First-principles data

compound	symmetry	system	functional	result
alpha-AgGaO2	R-3m	ε_[11-20] = -1%, uniaxial	PBEsol	lowest zone-center optical phonon frequency (negative if imaginary) 83.21 1/cm
Be2CdZn2S5 (beryllium cadmium zinc sulfide)	R3m	-	r2SCAN	lowest zone-center optical phonon frequency (negative if imaginary) 42.74 1/cm; one-third of the trace of the high-frequency dielectric tensor 5.290; long-wavelength index of refraction (isotropic average) 2.300; Δn (n_e − n_o) 0.066
Hf2GeN	P63/mmc	-1.2% (0001) biaxial strain	r2SCAN	lowest zone-center optical phonon frequency (negative if imaginary) 63.40 1/cm
NiGe (nickel germanide)	Pmmn	at the lattice parameters of NiSi	PET-MAD-S 1.6 (machine-learned potential)	lowest zone-center optical phonon frequency (negative if imaginary) 136.4 1/cm
AcAgOS	P4/nmm	-	PBEsol	lowest zone-center optical phonon frequency (negative if imaginary) 42.09 1/cm
Ag2PbSiS2Se2	C2	-	r2SCAN	lowest zone-center optical phonon frequency (negative if imaginary) 30.58 1/cm; one-third of the trace of the high-frequency dielectric tensor 8.001; long-wavelength index of refraction (isotropic average) 2.829
ordered Sn0.5Ge1.5O3	R3	at a pressure of 0.5 GPa	r2SCAN+rVV10	lowest zone-center optical phonon frequency (negative if imaginary) 133.4 1/cm
Ta2WSiC4	P3m1	+0.8% (0001) biaxial strain	PBEsol	lowest zone-center optical phonon frequency (negative if imaginary) 54.48 1/cm
Sc2Au2ZnCu	I4/mmm	-	r2SCAN	lowest zone-center optical phonon frequency (negative if imaginary) 41.53 1/cm
ordered Mg0.75Zn0.25O	C2/m	-	r2SCAN	lowest zone-center optical phonon frequency (negative if imaginary) 156.3 1/cm; average lattice thermal conductivity at 300 K 14.77 W/mK; average κ_L at 300 K (isotopically pure) 15.37 W/mK
Ba4Mg2PtAuSn4	Imm2	-	PET-OMat-S (machine-learned potential)	lowest zone-center optical phonon frequency (negative if imaginary) 37.65 1/cm
Sr3PBr3	Pm-3m	at the lattice parameters of Ca3PBr3	r2SCAN	lowest zone-center optical phonon frequency (negative if imaginary) -25.73 1/cm; one-third of the trace of the high-frequency dielectric tensor 4.736; Δn (n_e − n_o) 0.000
NaSeO4	P-1	-	HISS	lowest zone-center optical phonon frequency (negative if imaginary) 82.03 1/cm
ScInZr2C4 (scandium indium zirconium carbide)	Cmmm	-	PBEsol	lowest zone-center optical phonon frequency (negative if imaginary) 119.5 1/cm; electron-phonon coupling parameter 0.428; mean free path l_e of conduction electrons at 300 K 5.275 nm
ordered In0.25Ga0.75Sb0.5As0.5	R3m	-	r2SCAN	lowest zone-center optical phonon frequency (negative if imaginary) 37.41 1/cm; average lattice thermal conductivity at 300 K 16.06 W/mK; κ_L (⊥ c, 300 K) 17.43 W/mK; average κ_L at 300 K (isotopically pure) 16.28 W/mK
Pd5SiAs	P4/mmm	-	HSE06	lowest zone-center optical phonon frequency (negative if imaginary) 66.08 1/cm